{"formula": "TaWSe3Te", "sg": "P3m1", "case": "-1.5% biaxial strain in the (0001) plane", "xc": "r2SCAN+rVV10", "volume [Å³/atom]": 22.1}
{"formula": "orthorhombic Ge₂Sn", "sg": "Imm2", "xc": "DFT-r2SCAN", "volume [Å³/atom]": 26.7}